DFT results

According to r²SCAN, RbSn (space group I41/acd) (temperature: 600, carriers: holes, doping: 19) has an AMSET peak σS² along the most favorable axis divided by σS² along the least favorable axis at equal p-type doping and 600 K of 1.1, a maximum p-type thermoelectric figure of merit at 600 K (assumed κ<sub>L</sub>) of 0.07, a deformation potential E<sub>def</sub> of the valence band of 0.7 eV, an ion-clamped dielectric constant passed to AMSET of 7.7, an ε<sub>s</sub> (AMSET input) of 11.9 and an effective polar phonon energy of 10 meV.